{"formula": "Mg3CdZn4O8", "sg": "Pm", "case": "at 12 GPa", "xc": "PBE", "lattice constant a [Å]": 5.143, "lattice constant b [Å]": 6.542, "c [Å]": 5.597, "mass density [g/cm^3]": 5.069, "average nearest-neighbour interatomic distance [Å]": 1.946, "smallest first-neighbour distance of oxygen [Å]": 1.900}
{"formula": "ordered AlAs₀.₂₅P₀.₂₅Sb₀.₅", "sg": "Pm", "case": "under an applied pressure of 3 GPa", "xc": "PBE", "lattice constant a [Å]": 5.797, "lattice constant b [Å]": 4.123, "c [Å]": 8.279, "mass density [g/cm^3]": 3.837, "average nearest-neighbour interatomic distance [Å]": 2.455, "smallest first-neighbour distance of arsenic [Å]": 2.443}